DFT results

At the DFT (LDA) level, a neutral As-site vacancy (site 2 of 4) in In4GaAs4Sb (Cm, no. 8) (30-atom cell, from the pure elements) (remark: doubtful: it includes the strain energy of another functional's geometry) shows a formation enthalpy of 2.68 eV.

According to DFT-PBEsol, the Hf2S (10-11) surface (P63/mmc, no. 194) (5.6 Å film) has an average DOS within approximately ±0.2 eV of the Fermi level of 0.887 states/eV per atom.

At the DFT-PBEsol level, the CaTiF6 (100) surface (C2/m, no. 12) (12.3 Å film) shows an electron affinity χ of 4.62 eV.

According to AM05, the K2PdS2 (010) surface (Cmc21, no. 36) (11.5 Å film) has an ionization energy of 2.81 eV.

According to r2SCAN+rVV10, Pd at the Co position in CoNiAs (F-43m, no. 216) (1 in 8) has an average DOS within approximately ±0.4 eV of the Fermi level of 0.720 states/eV per atom.

According to DFT (LDA), the SrCa2Al (110) surface (P4/mmm, no. 123) (8.0 Å film) has a γ_surf of 0.71 J/m².

At the HSE03 level, the neutral O self-interstitial in Ba2TiRuO6 (I4/mmm, no. 139) (30-atom cell) shows a net spin magnetic moment per cell of 6 μB and a largest local magnetic moment (spin contribution) of 1.245 μB.

At the WC level, Sr2Sb (I4/mmm, no. 139) shows a computed energy band gap of 0.00 eV.

According to DFT-PBEsol, a neutral Pd-site vacancy (4-fold site) in Pd3ZnO6 (Cmmm, no. 65) (40-atom cell) (remark: doubtful: the moment doesn't fit the electron count, so bands are partly filled on this k-mesh) has a net spin magnetic moment per cell of 1.893 μB and a largest local magnetic moment (spin contribution) of 0.240 μB.

According to DFT-PBEsol, a neutral Al antisite on the Cu site (next to 3 Ag and 9 Cu) in Ag3Cu2Al3 (P3m1, no. 156) (32-atom cell) has an average DOS within approximately ±0.4 eV of the Fermi level of 0.310 states/eV per atom.

At the r2SCAN0 level, Cl substituting for Br (site 1 of 5) in CsHf2Br9 (P2/c) (2.78% Cl) shows a computed largest energy gap near the Fermi level of 5.254 eV and a computed gap between the highest occupied and lowest unoccupied levels of 5.254 eV.

At the rev-vdW-DF2 level, a freestanding sheet of Hf3S2SeTe3 (R3, no. 146) (1 layer) shows a work function Φ of 4.86 eV.

According to DFT (LDA), UOs2 (P63/mmc, no. 194) has an average DOS within approximately ±0.4 eV of the Fermi level of 1.779 states/eV per atom.

According to SevenNet-l3i5 (machine-learned potential), CaMgO4 (P21/c, no. 14) has a ΔE_f of -1.81 eV per atom.

According to DFT-PBEsol, Ba4Pd8As4Bi3Sb (Amm2, no. 38) (remark: doubtful: it relaxed to a cell whose proportions differ from the given one's by over 8%) has a ΔE_f of -0.73 eV per atom.

According to DFT-r2SCAN, Ra2HgAs2 (P4/mbm, no. 127) has a unit-cell parameter a of 8.624 Å and a lattice parameter c of 4.655 Å.

At the DFT-r2SCAN level, Pt at the Ni position in LaNiCuGa (R3m, no. 160) (1 in 8) shows a unit-cell parameter a of 4.237 Å, a lattice parameter c of 14.76 Å, an avg. dopant–NN distance (7 neighbors) of 2.675 Å and a relative change in mean atomic volume of 1.152 %.

According to r2SCAN+D3(BJ), a neutral Ar interstitial in ZrVI6 (P-31m, no. 162) (24-atom cell, from the pure elements) (remark: not the ground state) has a formation enthalpy of 1.41 eV.

According to SG4, Sn substituting for In in Cu3In (P63/mmc) (1 in 6) has an average DOS within approximately ±0.4 eV of the Fermi level of 0.313 states/eV per atom.

At the r2SCAN+rVV10 level, MnIr2Al3 (P4/mmm, no. 123) shows a net spin moment of 0.45 μB/atom.

At the DFT-PBEsol level, the (0001) surface of Hf3ZrIn3 (P63/m) (10.0 Å film) shows a work function Φ of 4.25 eV.

According to DFT-HSE06, S at the F position in SrMoF6 (Fm-3m, no. 225) (1 in 24) has an average DOS within approximately ±0.4 eV of the Fermi level of 0.000 states/eV per atom, a net spin magnetic moment per cell of 7 μB and a largest local magnetic moment (spin contribution) of 1.284 μB.

According to HSE06+D3(BJ), a sheet of WMo2S6 (Cm) (4 layers) has a computed E_g (direct) of 1.392 eV and a directionally averaged hole effective mass (harmonic mean) of 0.800 m_0.

At the DFT-PBEsol level, a neutral Cu antisite on the Ag site in Ag6Cu (R-3, no. 148) (28-atom cell) shows an average DOS within approximately ±0.4 eV of the Fermi level of 0.274 states/eV per atom.

At the DFT-HSE06 level, Ag at the Mg position (9-fold site) in Mg2AuGa2 (C2/m, no. 12) (1 in 12) shows an average DOS within approximately ±0.4 eV of the Fermi level of 0.259 states/eV per atom.

At the HISS level, Cd3HgS2Te2 (R3m, no. 160) shows a computed largest energy gap near the Fermi level of 0.818 eV and a computed gap between the highest occupied and lowest unoccupied levels of 0.818 eV.

At the PET-OMAD-S+D3(BJ) (machine-learned potential) level, the ordered Ga0.5Al0.5Sb (110) surface (I-42d, no. 122) (13.0 Å film) shows a γ_surf of 0.82 J/m².

At the SevenNet-l3i5 (machine-learned potential) level, In at the Ga position (site 1 of 4) in La2AgGa10 (C2/m, no. 12) (1 in 40) shows a substitution energy of 0.18 eV.

According to DFT (LDA), the HfNi7As2 (100) surface (I4/mmm, no. 139) (7.4 Å film) has an average DOS within approximately ±0.2 eV of the Fermi level of 0.781 states/eV per atom.

According to HSE03, CoNi (Pnma, no. 62) has a net spin moment of 1.34 μB/atom. Measurements on Co0.5Ni0.5 (alloy, Fm-3m) find a saturation moment per atom of 1.14 μB.

At the r2SCAN+SOC level, the TiMo2Al2 (100) surface (P4/mbm, no. 127) (13.5 Å film) shows a computed energy band gap of 0.00 eV.

According to DFT-r2SCAN, a freestanding sheet of HfPt3S8 (C2/m, no. 12) (1 layer) (remark: doubtful: it includes the strain energy of another functional's geometry) has a ΔE_f of -0.73 eV per atom.